DFT results

tetragonal TiTaIr$_{2}$ (P4/mmm), (110) surface plane, t$_{film}$ = 10.2 Å
functional: PBEsol
density of states within about 0.2 eV of the Fermi energy: 0.738 states/eV per atom

Ti$_{2}$NbC, (100)-oriented slab, thickness t ≈ 10 Å (ordered-cell indices), Cr substitution at the outermost Ti sites
functional: PBEsol
density of states within about 0.2 eV of the Fermi energy: 1.029 states/eV per atom
spin polarisation of the electronic states near the Fermi level: 3.61 %
maximum site-projected spin moment: 0.839 μ_B

trigonal Pt$_{2}$PdSn$_{6}$ (P$\bar{3}$m1), (10$\bar{1}$0) surface plane, t$_{film}$ = 15.7 Å
functional: v2-sregTM
density of states within about 0.2 eV of the Fermi energy: 0.452 states/eV per atom

rhombohedral Ta$_{4}$Mo$_{3}$ (R$\bar{3}$m), (0001) surface plane, t$_{film}$ = 6.5 Å
functional: WC
remark: doubtful
density of states within about 0.2 eV of the Fermi energy: 1.307 states/eV per atom